Computed values

Compound, Symmetry, System, Functional, Remark, Result
RuIrO₄, "Cmmm, No. 65", -2.4% biaxial strain in the (010) plane, r2SCAN meta-GGA, doubtful, longest Ir–X distance (X = first-shell neighbor) 1.975 angstrom
ZrGeSiO₆, "P2, No. 3", -, GGA-PBE, -, V/N 18.7 Å³/atom
Ga3AlN2As2, Cmm2, -0.5% biaxial strain in the (001) plane, GGA-PBEsol, -, V/N 16.2 Å³/atom
PtSTe, "P-6m2, No. 187", -, PET-OMat-S (machine-learned potential), doubtful: it includes the strain energy of another functional's geometry, enthalpy of formation 0.10 eV/atom
CdZnGeO₄, "Imma, No. 74", +1.5% biaxial strain in the (010) plane, r²SCAN0, -, calculated bandgap 3.56 eV
InAl, Pm-3m, -, MACE-MPA-0 (machine-learned potential), -, elastic stiffness coefficient c11 22.28 GPa; elastic stiffness coefficient c12 47.34 GPa; elastic stiffness coefficient c44 2.73 GPa
InVSe₄, "P2₁/c, No. 14", +1% uniaxial strain along [010], GGA-PBEsol, -, V/N 21.2 Å³/atom
TiNbVN₃, "Imm2, No. 44", -, DFT-LDA, -, V/N 9.3 Å³/atom